optB88-vdW//r²SCAN+rVV10 gives the reaction O-H* + Hf(NMe2)4 → O-Hf(NMe2)3* + HNMe2 (Hf(NMe2)4 = tetrakis(dimethylamido)hafnium) at a full inhibitor layer of methanesulfonic acid (bound by MeSO3H + OH* → CH3SO3* + H2O; 3.4 per nm²) on amorphous SiO2 surface bearing 4.1 OH groups per nm² (slab cell with a surface area of 1.45 nm²) (remark: not checked against measurements; from a constrained structure, not a true saddle; one patch of a glass that a learned potential made; the slab has a lower form) a ΔETS (vs. separated reactants) of 0.62 eV and a surface reaction barrier starting from the adsorbed state of 1.71 eV.